Computed values

formula	symmetry	system	method	net magnetic moment μ [Bohr magnetons per atom]	experiment
Ni	-	-	PBE	0.66	saturation moment per atom = 0.616 μB (near 0 K)
rhombohedral Pb2LaIrO6	No. 148	-	PBEsol	0.15	-
Co2WMoO8	P2	-1.2% uniaxial strain along [100]	PBE	0.50	-
tetragonal RuIrCo2	No. 123	keeping the TaIrCo2 lattice	PBE	0.51	-
hexagonal Cr2Ru3Si	No. 194	-	PBE	0.00	-
orthorhombic K2CoSe2	No. 72	spins antiparallel between neighbouring (110) planes	PBEsol	0.00	-
FeCoC2O6	R-3	-	PBEsol	0.70	-
orthorhombic CsNi2F7	No. 65	-	PBE+U	0.00	-